Calculated properties

| formula | space group | method | increase in κL from natural abundance to isotopically pure at 300 K in r2SCAN [%] |
|---|---|---|---|
| Lu6 O12 U1 | #148 | DFT-r2SCAN | 0.02 |